Computed values

Si2CGe(100) slab [Pmn2_1, #31], d_slab = 4.9 Å; PBE; D(E) averaged from about 0.2 eV below to about 0.2 eV above E_F: 0.395 states/eV per atom
ZrTiC2 [Pmmn], (010) surface, 6.8 Å film; PBEsol; D(E) averaged from about 0.2 eV below to about 0.2 eV above E_F: 0.187 states/eV per atom
TiWGe2Si2(110) slab [F222, #22], d_slab = 6.2 Å; LDA; D(E) averaged from about 0.2 eV below to about 0.2 eV above E_F: 0.577 states/eV per atom
Ag2CuSn [Pmn21], (100) surface, 6.9 Å film; PBEsol; D(E) averaged from about 0.2 eV below to about 0.2 eV above E_F: 0.323 states/eV per atom
WMo2(010) slab [Cmmm, #65], d_slab = 13.2 Å; LDA; D(E) averaged from about 0.2 eV below to about 0.2 eV above E_F: 0.695 states/eV per atom
Pt(001) slab, d_slab = 5.9 Å; PBEsol; D(E) averaged from about 0.2 eV below to about 0.2 eV above E_F: 1.813 states/eV per atom
MoCoNiSi3 [R3m, #160]; PBE; D(E) averaged from about 0.2 eV below to about 0.2 eV above E_F: 0.641 states/eV per atom
BiInAsSb(11-20) slab [R3m, #160], d_slab = 6.2 Å; PBEsol (remark: doubtful); D(E) averaged from about 0.2 eV below to about 0.2 eV above E_F: 0.509 states/eV per atom
InAlNSb [P3m1, #156]; LDA; D(E) averaged from about 0.2 eV below to about 0.2 eV above E_F: 0.238 states/eV per atom
L12 AuPd3(111) slab, d_slab = 9.1 Å; PBE; D(E) averaged from about 0.2 eV below to about 0.2 eV above E_F: 1.479 states/eV per atom
PdAuSn8 [C222, #21]; PBE; D(E) averaged from about 0.2 eV below to about 0.2 eV above E_F: 0.422 states/eV per atom
tetragonal LaC2(110) slab [I4/mmm, #139], d_slab = 8.4 Å; PBE; D(E) averaged from about 0.2 eV below to about 0.2 eV above E_F: 0.335 states/eV per atom
PtSeTe(11-20) slab [P3m1, #156], d_slab = 9.8 Å; PBE; D(E) averaged from about 0.2 eV below to about 0.2 eV above E_F: 0.289 states/eV per atom
C40 NbSi2(0001) slab [P6_422, #181], d_slab = 8.8 Å; PBE; D(E) averaged from about 0.2 eV below to about 0.2 eV above E_F: 0.807 states/eV per atom
2H-TaS2 [P63/mmc], sheet, 1 layer; r²SCAN; D(E) averaged from about 0.2 eV below to about 0.2 eV above E_F: 0.719 states/eV per atom
TaNbAsP(100) slab [Imm2, #44], d_slab = 5.0 Å; PBEsol; D(E) averaged from about 0.2 eV below to about 0.2 eV above E_F: 0.706 states/eV per atom
MoReS2Se2 [Cm, #8]; rev-vdW-DF2; D(E) averaged from about 0.2 eV below to about 0.2 eV above E_F: 0.417 states/eV per atom
BaCuNiAs2 [I-4m2, #119]; PBE; D(E) averaged from about 0.2 eV below to about 0.2 eV above E_F: 0.593 states/eV per atom
CoB [Pnma], (001) surface, 7.8 Å film; PBEsol; D(E) averaged from about 0.2 eV below to about 0.2 eV above E_F: 0.733 states/eV per atom
B2 CoAl [Pm-3m], (110) surface, 14.1 Å film; PBE; D(E) averaged from about 0.2 eV below to about 0.2 eV above E_F: 0.514 states/eV per atom
W(111) slab, d_slab = 5.5 Å; PBEsol; D(E) averaged from about 0.2 eV below to about 0.2 eV above E_F: 0.823 states/eV per atom
MnP-type ZrTe(100) slab, d_slab = 11.1 Å; PBE; D(E) averaged from about 0.2 eV below to about 0.2 eV above E_F: 0.817 states/eV per atom
NiCu3 [R-3m], (11-20) surface, 5.0 Å film; r²SCAN; D(E) averaged from about 0.2 eV below to about 0.2 eV above E_F: 0.504 states/eV per atom; near-E_F spin polarization: -25.86 %; largest local spin magnetic moment μ_spin: 0.672 μ_B
Ti3CN2 [P-3m1]; PBE; D(E) averaged from about 0.2 eV below to about 0.2 eV above E_F: 0.394 states/eV per atom